Compound	Symmetry	Case	Theory	Remark	Result
Y2S2Se	Immm, orthorhombic	-	AM05	doubtful: it includes the strain energy of another functional's geometry	formation energy from the elements -1.99 eV/atom
ScInAlN3	P3m1	at 8 GPa	LAK	-	mean atomic volume 10.6 A^3/atom